formula & symmetry & functional & result \\
\hline
trigonal magnesium silver telluride (MgAg2Te2) & No. 164 & hybrid DFT (HSE06) & calculated direct gap Eg,dir 1.425 eV; orientationally averaged effective hole mass (harmonic average) 0.407 m_e \\
hexagonal Y2Cl3I3 & No. 174 & DFT (PBEsol) & calculated direct gap Eg,dir 2.313 eV \\